First-principles data

At the PBEsol level, GaTaC2 [P63mc, No. 186] (at the lattice parameters of GaVC2) shows a lowest optical phonon at the zone centre (negative if imaginary) of 42.61 cm⁻¹.

According to PET-MAD-S 1.6 (machine-learned potential), Mo2Ru2CAs3 [P3m1, No. 156] has a lowest optical phonon at the zone centre (negative if imaginary) of 64.42 cm⁻¹.

According to PBEsol, wurtzite BeO [P63mc] (+2.4% biaxial strain in the (10-10) plane, other dimensions held) has a lowest optical phonon at the zone centre (negative if imaginary) of 316.2 cm⁻¹.

According to SevenNet-0 (machine-learned potential), Be3CaO4 [Amm2, No. 38] has a lowest optical phonon at the zone centre (negative if imaginary) of -119.0 cm⁻¹.